Computed values

r2SCAN+rVV10//rev-vdW-DF2 gives Al(C2H5)3* dissociation to Al(C2H5)2* and C2H5* on Al–Co-terminated CoAl(110) with an adlayer of 14.3 Al atoms nm⁻² (0.91 nm² surface supercell) (remark: the same calculation in rev-vdW-DF2 missed its lab check on clean surfaces' barriers; an adsorbed state may be short-lived; it may split as it lands; the saddle has no imaginary mode on a rigid slab; the slab's lower magnetic state isn't used) an activation energy from the adsorbed reactant of 0.02 eV.
optB88-vdW//rev-vdW-DF2 gives the reaction Ni(CH2CHCH2)(Cp)* → Ni(Cp)* + CH2CHCH2* on Ni/Si-terminated NiSi(111) precovered with 5.2 Cl per nm² (1.16 nm² surface supercell) (remark: the same calculation in rev-vdW-DF2 missed its lab check on clean surfaces' barriers; the layer rearranges into a higher form than its reference, and a lower one may exist; the search may have missed a lower arrangement of the layer) an activation energy from the adsorbed reactant of 0.88 eV and a transition-state energy referenced to the vapour-phase reactant of 0.02 eV.